DFT results

Crystal  Case  Method  Remark  Instantaneous penetration depth of the projectile from the topmost host atom (negative above it) [angstrom]
α-cristobalite SiO2(101) with 4.9 single silanols per nm²  one impact of a neutral 50 eV Ar atom, incident along the normal, on a line that passes 0.60 Å from H 0.1 Å above the top and 1.31 Å from O 0.3 Å below the top, slab at 0 K, at the moment of the greatest force on the projectile  r²SCAN molecular dynamics  the slab is thin for this impact; one trajectory, not a mean  4.85